{"compound": "Mg₄Se₃Te", "space_group": "P3m1, no. 156", "method": "DFT-r2SCAN", "average electron effective mass [m_0]": 0.22}
{"compound": "ScZnAlO₄", "space_group": "R3m, no. 160", "system": "-1.2% biaxial strain in the (0001) plane", "method": "DFT-PBEsol", "average electron effective mass [m_0]": 0.41}
{"compound": "Hf4ZrSe10", "system": "sheet", "method": "DFT-PBEsol", "remark": "doubtful", "average electron effective mass [m_0]": 0.32}
{"compound": "Ba2TiSnO6", "space_group": "P4/mmm", "system": "+4.5% uniaxial strain along [110], other dimensions held", "method": "LAK", "remark": "doubtful", "average electron effective mass [m_0]": 0.83}
{"compound": "Al₈Se₅S₃", "space_group": "Pm, no. 6", "system": "+1.6% biaxial strain in the (001) plane", "method": "PBE+D3(BJ)", "average electron effective mass [m_0]": 0.48}
{"compound": "SbFeO₃", "space_group": "R3m, no. 160", "system": "+1.5% uniaxial strain along [0001]", "method": "DFT-PBE", "average electron effective mass [m_0]": 3.31}
{"compound": "Pb6SeTe5", "space_group": "C2/m", "method": "GLLB-SC", "remark": "doubtful", "average electron effective mass [m_0]": 0.16}
{"compound": "InGaS₂", "space_group": "P3m1, no. 156", "method": "DFT (LDA)", "average electron effective mass [m_0]": 0.16}
{"compound": "CsKHCl", "space_group": "P4mm, no. 99", "system": "+2.4% uniaxial strain along [001], other dimensions held", "method": "DFT-PBEsol", "average electron effective mass [m_0]": 0.87}
{"compound": "spinel CdAl2O4", "space_group": "Fd-3m", "method": "DFT-PBE", "average electron effective mass [m_0]": 0.30}
{"compound": "W₂S₃Te", "space_group": "Imm2, no. 44", "method": "optB88-vdW", "average electron effective mass [m_0]": 0.45}
{"compound": "NaLiBa₂As₂", "space_group": "P6̄2m, no. 189", "system": "+3% biaxial strain in the (10-10) plane", "method": "DFT-PBE", "average electron effective mass [m_0]": 0.16}